Compound & Space group & System & Method & Remark & Result \\
\hline
alpha-gallium nitride & - & nearest-neighbor Cd_Ga–Si_Ga pair, in the q = 0 charge state & r2SCAN & such values missed their lab check & N 1s binding energy shift relative to defect-free bulk in the initial-state approximation (single atom 1.2 Å from the defect centre) -0.20 eV; initial-state chemical shift of the N 1s binding energy with respect to the defect-free host, averaged over 2 atoms located 2.4 Å from the center of the defect 0.45 eV; initial-state N 1s BE shift vs. pristine bulk (one atom at 2.7 Å from the defect center, lower-valued of 2 distinct environments there) -0.65 eV; initial-state N 1s core-level binding energy shift relative to the pristine crystal for an atom 2.7 Å from the defect center (higher value of 2 inequivalent site types at that distance) -0.57 eV; N 1s binding energy shift relative to defect-free bulk in the initial-state approximation (single atom 3.2 Å from the defect centre) 0.38 eV; N 1s binding energy shift relative to defect-free bulk in the initial-state approximation (single atom 3.6 Å from the defect centre) -0.63 eV \\
wurtzite aluminum nitride & P6_3mc, hexagonal & nearest-neighbor Be_Al–Ge_Al pair, in the q = 0 charge state & r2SCAN & such values missed their lab check & N 1s binding energy shift relative to defect-free bulk in the initial-state approximation (single atom 1.1 Å from the defect centre) 0.49 eV; N 1s binding energy shift relative to defect-free bulk in the initial-state approximation (single atom 2.1 Å from the defect centre) 0.78 eV; initial-state chemical shift of the N 1s binding energy with respect to the defect-free host, averaged over 2 atoms located 2.4 Å from the center of the defect -0.44 eV; initial-state chemical shift of the N 1s binding energy with respect to the defect-free host, averaged over 2 atoms located 3.0 Å from the center of the defect 0.91 eV; N 1s binding energy shift relative to defect-free bulk in the initial-state approximation (single atom 3.2 Å from the defect centre) -0.51 eV \\
h-boron nitride & - & nearest-neighbor C_N–Si_B pair, expt. lattice, Q = 0 & r2SCAN & such values missed their lab check & initial-state chemical shift of the N 1s binding energy with respect to the defect-free host, averaged over 2 atoms located 2.2 Å from the center of the defect 0.27 eV; initial-state chemical shift of the N 1s binding energy with respect to the defect-free host, averaged over 2 atoms located 2.6 Å from the center of the defect -0.03 eV; initial-state chemical shift of the N 1s binding energy with respect to the defect-free host, averaged over 2 atoms located 3.1 Å from the center of the defect -0.35 eV; N 1s binding energy shift relative to defect-free bulk in the initial-state approximation (single atom 3.7 Å from the defect centre) 0.37 eV \\